ZnCd2Te3 [Imm2], (010)-oriented surface, 20.2 Å thick layer by optB88-vdW => VBM depth below vacuum 5.23 eV
GaIn3P4 [Cm] by DFT (r2SCAN) => unit cell dimension a 15.18 Å, lattice parameter b 4.083 Å, cell length c 7.080 Å, volumetric mass density 4.596 g/cm³, mean nearest-neighbour (NN) spacing 2.461 Å, lattice angle β of the conventional cell 117.6 °
AlAgSSe [Cc], (010)-oriented surface, 12.5 Å thick layer by PET-OMAD-S+D3(BJ) (machine-learned potential) => surface energy γ 0.68 J/m2
Mo2AlKO8 [P-3m1], (10-10)-oriented surface, 4.9 Å thick layer by HSE06@PBE => electron affinity (EA) 5.45 eV
HgNa2O2 [I4/mmm] by vdW-DF-cx => calculated bandgap energy 1.73 eV
Zn2Mg2STe3 [Cm] by DFT (PBEsol) => mean atomic volume 27.8 Å^3/atom
Sn2GeSi7C2 [Cm] by PBEsol+D3(BJ) => average DOS within approximately ±0.4 eV of the Fermi level 0.183 states/eV per atom
B2 NiMn [Pm-3m], (110) surface, 10.1 Å film by DFT (PBEsol) => magnetic moment per atom 2.17 Bohr magnetons per atom